Computed values

At the r²SCAN level, Ca and Mo on each other's sites in CaMoB3 in P21/m (charge: 0) shows a site-exchange energy for two neighboring atoms of 3.07 eV.
According to r²SCAN, Ca and Zr on each other's sites in CaZrO3 in R3c (charge: 0) has a site-exchange energy for two neighboring atoms of 1.63 eV.
According to r²SCAN, the Ag_Al + Al_Ag antisite pair in 2H-AlAgO2 (charge: 0) has a site-exchange energy for two neighboring atoms of 7.78 eV.
According to r²SCAN, the Ga_Pt + Pt_Ga antisite pair in orthorhombic intermetallic CaPtGa2 in No. 63 (charge: 0) has a site-exchange energy for two neighboring atoms of 1.14 eV.